Computed values

Nb4CoNi3Si4 (Pm) by r2SCAN → average nearest-neighbor distance at the 11-coordinate Nb site 2.746 Å